Formula, System, Functional, Remark, Adsorption energy (negative if bound) [eV]
Co(CO)3(NO) adsorbed on Si-terminated CoSi2(111) precovered with 5.4 N per nm², 1.12 nm² surface supercell, rev-vdW-DF2, "this method missed its lab check on clean surfaces; the surface itself rearranges; the layer rearranges into a higher form than its reference, and a lower one may exist; the layer has a lower arrangement that the search missed; may include a further rebuilding of the surface; the layer is metastable", -1.64